First-principles data

Within vdW-DF3-opt2, a neutral Ta-on-Nb antisite (site 2 of 7) in TaNb15 (space group Cmmm) (32-atom cell, Nb-rich) (remark: doubtful: it includes the strain energy of another functional's geometry) is found to have an E_f of 0.06 eV. Within HISS, Ti at the Sn position (Ti(Sn)) in Cu3Au-type Ni₃Sn (doped with 25% titanium) is found to have a density of states N(E) averaged over approximately EF ± 0.4 eV of 0.271 states/eV per atom. Within DFT (PBEsol), ordered In₀.₂Al₀.₈P₀.₄Sb₀.₆ (space group Cm) is found to have a V/N of 26.2 Å3/atom. Within DFT (PBEsol), a neutral Cu vacancy (next to 6 Al, 3 Cu and 1 Ru) in RuCu4Al5 (space group Cm) (30-atom cell) is found to have a density of states N(E) averaged over approximately EF ± 0.4 eV of 0.357 states/eV per atom. Within PET-OMAD-S (machine-learned potential), Ag2Au6Al (space group Immm) (remark: doubtful: the cell and its end members may not have kept one structure) is found to have an energy relative to the composition-weighted average of Ag₈Al and Au₈Al in their I4/mmm forms of -29.59 meV per atom. Within PET-OMat-S (machine-learned potential), CuPSr (space group P6̄m2) is found to have a bulk modulus K of 63 GPa. Neutral Rh on the In site (Rh(In)) in InRhSrZn (space group R3m) (32 atoms per supercell, pure elements as reference) was studied in DFT (r2SCAN), where its E_f equals 0.72 eV. F at the O position (F(O)) (site 2 of 6) in LaNbO₆Ti (space group C2) (substituted fraction x = 1/24) was studied in SevenNet-0 (machine-learned potential), where its substitution energy equals -0.42 eV. Within DFT-LDA, the (010) surface of HgPb₅Te₆ (space group C2/m) (20.3 Å thin film) (remark: doubtful: it includes the strain energy of another functional's geometry) is found to have a surface energy of 0.44 J/m². Within hybrid DFT (HSE06), Sb at the Si position (Sb(Si)) in GaPtSi (space group F4̄3m) (substituted fraction x = 1/8) is found to have a density of states N(E) averaged over approximately EF ± 0.4 eV of 0.253 states/eV per atom. Neutral Ti on the Mo site (Ti(Mo)) (next to 3 Co, 10 Mo and 1 Ti) in CoMo₆Ti (space group C2/m) (periodic cell with 24 atoms) was studied in DFT (PBEsol), where its density of states N(E) averaged over approximately EF ± 0.4 eV equals 0.893 states/eV per atom, its spin polarisation near the Fermi level equals 0.01 %, its net spin magnetic moment per cell equals 4.668 μ_B and its largest local magnetic moment (spin contribution) equals 1.294 μ_B. The (100) surface of C₂NbSi (space group Pmn2₁) (6.3 Å thin film) was studied in hybrid DFT (HSE06), where its theoretical E_gap equals 0.39 eV. Ga substituting for Nb in fergusonite YNbO4 (space group C2/c) (1 in 4) was studied in DFT (r2SCAN), where its substitution energy equals 7.98 eV. Within PBEsol+D3(BJ), the (010) surface of Hg₂MgTe₃ (space group Cc) (13.7 Å thin film) is found to have a VBM depth below vacuum of 5.13 eV. A (0001) thin film of Ca (ca. 13 Å thick, outermost calcium exchanged for cadmium) was studied in HISS+SOC, where its vacuum work function equals 3.49 eV. Th3P4-type La₃Te₄ was studied in MN15-L, where its density of states N(E) averaged over approximately EF ± 0.4 eV equals 0.703 states/eV per atom. Within PET-OMat-S (machine-learned potential), BiCu₄Sb₃Sr₄ (space group Imm2) is found to have a transverse elastic wave velocity in the polycrystal of 2.232 km/s and a Debye temperature from elastic wave velocities of 245.6 K. Within vdW-DF, MoNbTa₄ (space group P4/mmm) is found to have a density of states N(E) averaged over approximately EF ± 0.4 eV of 1.157 states/eV per atom. Sr2MgRhO6 (space group R-3) was studied in DFT (PBEsol) (remark: not the ground state), where its a-axis length equals 5.558 Å and its c-axis lattice parameter equals 13.44 Å. Mo substituting for Cd in CdIn2O4 (space group I41/amd) (1 in 4) was studied in DFT (PBEsol), where its substitution energy equals 2.02 eV. I substituting for S in In3Se2S (space group C2/m) (1 in 6) was studied in r2SCAN+D3(BJ), where its substitution energy equals 1.09 eV. Within DFT-LDA, Au₃Ba₄Zn (space group Pmm2) is found to have a density of states N(E) averaged over approximately EF ± 0.4 eV of 0.748 states/eV per atom. The (010) surface of TaCo (space group Cmcm) (8.3 Å film) was studied in SOGGA, where its vacuum work function equals 3.85 eV. Within r2SCAN+rVV10, AsBa₂CuO (space group P2₁/m) (remark: doubtful) is found to have an electron effective mass of 0.41 m_0.